* rhenium in P6₃/mmc, F interstitial defect, ground-state configuration, F adjacent to 4 Re: r2SCAN ħω_min of the three F normal modes (frozen host) 60 meV, intermediate ħω of the three localized F modes in a rigid host lattice 60 meV, highest vibrational mode energy ħω of F (host atoms fixed) 79 meV